Computed values

TiTaNb2 [Pmmm]; HSE; mean atomic volume 17.7 Å³/atom
Sn2PbSi [#156]; PET-OMat-S (machine-learned potential); Hill shear modulus 18.59 GPa; VRH-averaged elastic modulus E 47.98 GPa; C11 63.22 GPa; C12 28.59 GPa; C13 20.58 GPa; C33 77.12 GPa
Ru2IrSi3 [#123]; BLYP; calculated band gap E_g 0.00 eV
BaMg2O3 [Immm]; r2SCAN+D3(BJ) (remark: without LO-TO splitting); ω_max(Γ) 535 1/cm
Gd2S3-type Y2O3; HSE06+BSE; BSE refractive index at 589 nm 2.102; vs observed: Y2O3 (Ia-3): refractive index 1.9 (at 1000 nm)
ScAu4Al [#216]; GGA-PBEsol; D(E) averaged from about 0.2 eV below to about 0.2 eV above E_F 0.310 states/eV per atom; Hill shear modulus 34.64 GPa; VRH-averaged elastic modulus E 95.91 GPa; C11 164.2 GPa; C12 125.5 GPa; C44 51.17 GPa
3R graphite (C); optPBE-vdW; lowest q = 0 optical phonon frequency ν_opt (minus sign if imaginary) 852.8 1/cm
Mg2HgSTe2 [#44]; r²SCAN; lowest q = 0 optical phonon frequency ν_opt (minus sign if imaginary) 22.70 1/cm; average high-frequency dielectric constant 6.203; isotropically averaged refractive index n(λ → ∞) 2.491
Sr6Ca2N4Se [#160], (0001) biaxial strain, ε = +0.8%; GGA-PBEsol; lowest q = 0 optical phonon frequency ν_opt (minus sign if imaginary) 58.48 1/cm
CaSnI4 [C2/m]; r²SCAN; calculated band gap E_g 2.45 eV
Sc3Pd2Ga3Si [#189]; GGA-PBEsol; C44 55.44 GPa; ν (Hill average) 0.286; polycrystalline longitudinal sound velocity 5.416 km s⁻¹; polycrystalline shear wave velocity 2.967 km s⁻¹; elastic Debye temperature θ_D 383.4 K
NaRhTe2 [#160]; GGA-PBEsol; lowest q = 0 optical phonon frequency ν_opt (minus sign if imaginary) 93.21 1/cm